Calculations on a free-standing 0.99 nm diameter [111] nanowire of Cu (Fm-3m) (42 atoms per repeat) with RPBE on rescaled r2SCAN geometries yield a density of states at the Fermi level of 0.266 states/(eV atom).

Calculations on a substrate-free layer, 0.8 nm thick, parallel to the (0001) plane of hexagonal MoP (molybdenum monophosphide) (No. 187) (5 atomic layers, both faces Mo-terminated, with 5.5 F atoms/nm² adsorbed in an ordered layer on the top face) with RPBE on rescaled r2SCAN geometries yield a density of states at the Fermi energy per conductor atom of 1.11 states/(eV atom).

Calculations on chemical (antisite) disorder in orthorhombic NiSi (nickel monosilicide) (No. 62) (long-range order parameter 0.50, where 1 is ordered and 0 random) with LDA on PBEsol geometries (remark: the lattice partly rebuilt itself on relaxing; a cell changed shape, which a film might not allow) yield a density of states at the Fermi level of 0.36 states/(eV atom) and an energy per atom relative to the perfect crystal of 0.204 eV per atom.

With LDA on PBEsol geometries, we obtain for a random distribution of silicon vacancies in cubic Mo3Si (trimolybdenum silicide) (No. 223) (12.0 per 100 lattice sites, or 48% of the Si sites) a density of states at the Fermi level of 0.71 states/(eV atom).

Calculations on a freestanding [100]-oriented nanowire, 0.62 nm in diameter, of orthorhombic IrSi (iridium monosilicide) (No. 62) (12 atoms per repeat, as Ir6Si6) with RPBE on rescaled r2SCAN geometries (remark: functionals differ widely on its moments) yield a density of states at the Fermi level of 0.541 states/(eV atom).

Calculations on random substitution of tantalum by titanium in cubic TaC (tantalum monocarbide) (No. 225) (12.0 per 100 lattice sites, or 24% of the Ta sites) with LDA on PBEsol geometries yield a density of states at the Fermi level of 0.28 states/(eV atom).

With DFT (PBEsol), we obtain for random substitution of tungsten by silicon in hexagonal WC (tungsten monocarbide) (No. 187) (2.9 per 100 lattice sites, or 6% of the W sites) a density of states at the Fermi level of 0.23 states/(eV atom).

Calculations on a free-standing 0.6 nm diameter [111] nanowire of Mo (Im-3m) (5 atoms per repeat) with RPBE on rescaled r2SCAN geometries yield a density of states at the Fermi level of 0.877 states/(eV atom).

With PBEsol + non-self-consistent spin-orbit coupling on rescaled r2SCAN geometries, we obtain for a substrate-free layer, 2.32 nm thick, parallel to the (110) plane of cubic RhAl (rhodium aluminide) (No. 221) (11 atomic layers) a density of states at the Fermi level of 0.257 states/(eV atom).

With PBEsol on rescaled r2SCAN geometries, we obtain for a substrate-free layer, 0.7 nm thick, parallel to the (10-10) plane of hexagonal Ru (ruthenium metal) (No. 194) (6 atomic layers, both faces Ru-terminated and cut 0.78 Å above the next layer, with 8.7 N atoms/nm² adsorbed in an ordered layer on the top face) (remark: functionals differ widely on its moments) a density of states at the Fermi energy per conductor atom of 1.18 states/(eV atom).

Calculations on random substitution of nitrogen by hydrogen in cubic ZrN (zirconium mononitride) (No. 225) (2.9 per 100 lattice sites, or 6% of the N sites) with DFT (PBEsol) yield a density of states at the Fermi level of 0.34 states/(eV atom).

Calculations on random substitution of aluminum by copper in monoclinic CuAl (No. 12) (6.0 per 100 lattice sites, or 12% of the Al sites) with LDA on PBEsol geometries yield a density of states at the Fermi level of 0.22 states/(eV atom).